First-principles data

Within GGA-PBEsol, Zr$_{3}$HfO$_{8}$ (space group #121) (remark: doubtful: it includes the strain energy of another functional's geometry) is found to have a formation energy of -3.56 eV/atom. NbZr$_{4}$HfN$_{6}$ (space group #8) (-1.5% biaxial strain parallel to (001)) was studied in GGA-PBEsol, where its volume equals 11.3 Å³/atom. Within GGA-PBE, CrTi$_{4}$C$_{5}$ (space group #12) is found to have a lattice constant a of 5.237 Å, a lattice constant b of 3.041 Å, a lattice constant c of 12.46 Å and a β of the conventional cell of 98.10 °. MnCs$_{2}$I$_{6}$O$_{18}$ (space group #148) was studied in PBE+U, where its magnetic moment equals 0.11 μB/atom. La$_{3}$C$_{2}$I (space group #164) was studied in PET-OMAD-S (machine-learned potential), where its elastic constant C44 equals 15.48 GPa, its Poisson's ratio (Hill average) equals 0.381, its longitudinal speed of sound in a polycrystal equals 3.883 km/s, its transverse speed of sound in a polycrystal equals 1.701 km/s and its elastic Debye temperature equals 197.3 K. TiSiC$_{2}$ (space group #8) (-0.8% biaxial strain parallel to (001)) was studied in GGA-PBE, where its volume equals 11.7 Å³/atom. Within PBE0@PBE, metatelluric acid (space group #19) (-2.25% biaxial strain parallel to (001), zero out-of-plane strain) is found to have a calculated smallest direct gap of 4.380 eV. zinc silicon nitride (space group #156) was studied in GGA-PBE, where its hole mass (harmonic mean over directions) equals 0.580 m_e, its shear modulus (Hill average) equals 91.43 GPa, its Young's modulus (Hill average) equals 231.8 GPa, its elastic constant C11 equals 299.4 GPa and its elastic constant C12 equals 113.1 GPa.